| Crystal | System | Theory | Remark | Al 2p3/2 CLS relative to the substrate component [eV] |
|---|---|---|---|---|
| bare (0001) surface of α-Al2O3 | surface Al atom (bonded to 3 O; level with the surface's top heavy atom; one of 7 alike) | PBEsol ΔSCF on r2SCAN+rVV10 geometries | - | 0.44 |
| RuAl(110) (clean surface) | surface Al atom (bonded to 6 Ru and 3 Al, and to 2 C of the adsorbate; 0.3 Å below the adsorbate-free surface's top heavy atom) beside reacted HfCp(NMe2)3 (split into C11H22HfN3 (on Al and Ru) and H (on Ru)), coverage 1.00 per nm² | PBEsol ΔSCF on r2SCAN+rVV10 geometries | its lab check passed, but had no case like this; other products may be lower | 0.30 |
| bare AlN(10-10) | Al atom (in C2H6Al; bonded to 2 C, and to 2 N of the surface) of reacted AlMe3 (split into C2H6Al (on Al and N) and CH3 (on Al)), coverage 1.08 per nm² | PBEsol ΔSCF on r2SCAN+rVV10 geometries | its lab check passed, but had no case like this; other products may be lower | 0.98 |